Computed values

Fe2PtCo2Ni2 [C2/m] was studied in PBEsol, where its ⟨dNN⟩ (Co site, 12-fold coordination) equals 2.524 Å.
Fe2Pt3Co2 [C2/m] was studied in PBEsol, where its ⟨dNN⟩ (Co site, 12-fold coordination) equals 2.635 Å.
Within PBEsol, MnFeCo₃Ni₃ [C2/m] is found to have a ⟨dNN⟩ (Co site, 12-fold coordination) of 2.464 Å.
Within r²SCAN, NbCo [P2/m] is found to have a ⟨dNN⟩ (Co site, 12-fold coordination) of 2.695 Å.